DFT results

PBEsol run on AgCuZnSnTe4 in Ama2, No. 40 finished: density of states N(E) averaged over approximately EF ± 0.4 eV = 0.283 states/eV per atom, E − E(I-4 ordering) = 21.61 meV atom⁻¹
SG4 run on Al6N3PAs2 in P3m1, No. 156 finished: density of states N(E) averaged over approximately EF ± 0.4 eV = 0.082 states/eV per atom
PBEsol run on CuIn4GaO8 in F-43m (remark: doubtful: the average over energy may be far from the value at the Fermi level itself, and can even change the other way) finished: density of states N(E) averaged over approximately EF ± 0.4 eV = 0.395 states/eV per atom, spin polarisation of the electronic states near the Fermi level = -33.28 %
PBEsol+SOC run on SrMn2Al9 in P6/mmm, No. 191 finished: density of states N(E) averaged over approximately EF ± 0.4 eV = 0.487 states/eV per atom, largest atomic spin magnetic moment = 1.392 μ_B, max. abs. orbital moment on a single atom = 0.015 μ_B
r2SCAN+D3(BJ) run on C8H7Cl4N2O2 in P21/m, No. 11, under 1.5 GPa pressure finished: density of states N(E) averaged over approximately EF ± 0.4 eV = 0.046 states/eV per atom
r2SCAN run on Fe2Co3Ga in P-3m1, No. 164 finished: density of states N(E) averaged over approximately EF ± 0.4 eV = 0.273 states/eV per atom, spin polarisation of the electronic states near the Fermi level = 14.94 %, largest atomic spin magnetic moment = 2.977 μ_B
optB88-vdW run on Fe2Co2Cu5Au3 in Cm, No. 8, under biaxial strain of -1.5% in the (001) plane finished: density of states N(E) averaged over approximately EF ± 0.4 eV = 0.634 states/eV per atom, spin polarisation of the electronic states near the Fermi level = -53.93 %, largest atomic spin magnetic moment = 2.731 μ_B
optB88-vdW run on Ba3Ag3AlCd2Ge6 in F222, No. 22 finished: density of states N(E) averaged over approximately EF ± 0.4 eV = 0.281 states/eV per atom